First-principles data

According to MACE-MPA-0 (machine-learned potential), PtPd2NiSi4 in No. 6 has a formation energy of -0.57 eV per atom.
At the r2SCAN level, ZrTi3Si8 in No. 25 (remark: doubtful: it includes the strain energy of another functional's geometry) shows a formation energy of -0.56 eV per atom.
According to PBE, MgRu6As2P2 in No. 38 has a formation energy of -0.39 eV per atom.
At the r2SCAN level, Ba2PbSnO6 in No. 123 (remark: doubtful: it includes the strain energy of another functional's geometry) shows a formation energy of -2.21 eV per atom.
According to PBE, PbSnO2Se in No. 107 has a formation energy of -0.79 eV per atom.
At the MACE-MPA-0 (machine-learned potential) level, GaIn3O6 in No. 146 shows a formation energy of -1.77 eV per atom.
According to MACE-MPA-0 (machine-learned potential), Sn3Ge3P8 in No. 166 has a formation energy of 0.20 eV per atom.
According to PET-OMat-S (machine-learned potential), CoCu in Imma has a formation energy of 0.16 eV per atom.
At the PET-OMAD-S (machine-learned potential) level, Al3Ta3N8 in R-3m shows a formation energy of -1.17 eV per atom.
According to PBEsol, TiWMo2Si8 in No. 119 has a formation energy of -0.54 eV per atom.
At the PBEsol level, Mg3PSb in No. 25 shows a formation energy of -0.43 eV per atom.
At the PBE level, Hf2ZrO6 in Immm shows a formation energy of -3.43 eV per atom.